formula  symmetry  functional  result
YPt2In  Amm2  r2SCAN  electrons per atom (filled shells, Y 4d) 1.9; band centre from the Fermi level (filled shells, Y 4d) -3.51 eV; electrons per atom (filled shells, Pt 5d) 9.0; band centre from the Fermi level (filled shells, Pt 5d) -3.52 eV; electrons per atom (filled shells, In 5s) 1.2; band centre from the Fermi level (filled shells, In 5s) -6.29 eV
TlPbTiBr6 (thallium lead titanium bromide)  P1, triclinic  r2SCAN+U+rVV10  electrons per atom (filled shells, Tl 6s) 2.0; band centre from the valence band top (filled shells, Tl 6s) -4.01 eV; electrons per atom (filled shells, Tl 6p) 0.8; electrons per atom (filled shells, Pb 6s) 2.0; band centre from the valence band top (filled shells, Pb 6s) -7.39 eV; electrons per atom (filled shells, Pb 6p) 1.4